Al-terminated D0₂₃-ZrAl<sub>3</sub>(110) with adsorbed Al(N(CH<sub>3</sub>)<sub>2</sub>)I2
functional: detailed balance with unit sticking on r²SCAN+rVV10//rev-vdW-DF2
remark: the same calculation in rev-vdW-DF2 missed its lab check on binding energies; some starts fell apart, so it may be short-lived
log10 of the desorption rate constant in s⁻¹ at 200 °C: -12.1
log10 of the desorption rate constant in s⁻¹ at 300 °C: -6.8
log10 of the desorption rate constant in s⁻¹ at 400 °C: -3.1

Al1 Ga1 Sb2 (space group P-4m2, No. 115), Mn<sub>Ga</sub> defect, an ordered alloy
functional: r²SCAN+rVV10
unpaired electron number in the q = 0 state: 4
unpaired electron number in the q = -1 state: 5
m<sub>loc</sub>(Mn), q = 0, PAW-sphere projection: 4.15 μB
m<sub>loc</sub>(Mn), q = -1, PAW-sphere projection: 4.24 μB

gas-phase reaction Sc(OMe)3 + H2O → Sc(OH)(OMe)2 + MeOH
functional: PBE0-D3(BJ)
remark: not checked against measurements; the saddle lies below the separated products; the reactants first form a complex; the barrier from the reactants' complex may be much higher
entropy of activation at 298 K and 1 bar (elementary step, from separated reactants): -148 J/(mol K)

gas-phase reaction Ru(C2H5)Cp(CO)2 + Si(OH)(OSiH3)3 → Ru(C2H5)(OH)(CO)2 + Si(OSiH3)3(cyclo[CHCHCHCHCH]), second reactant: a molecular model of a lone silanol; surface modeled: silica
functional: transition-state theory with Eckart tunneling on PW6B95-D3(BJ)//ωB97X-D3(BJ)
remark: not checked against measurements; another of the model's groups binds in the highest saddle, which may lie too low
common logarithm of the high-pressure limiting rate coefficient in cm³ molecule⁻¹ s⁻¹ at 100 °C: -46.8
common logarithm of the high-pressure limiting rate coefficient in cm³ molecule⁻¹ s⁻¹ at 200 °C: -39.1
common logarithm of the high-pressure limiting rate coefficient in cm³ molecule⁻¹ s⁻¹ at 300 °C: -35.2
common logarithm of the high-pressure limiting rate coefficient in cm³ molecule⁻¹ s⁻¹ at 400 °C: -32.6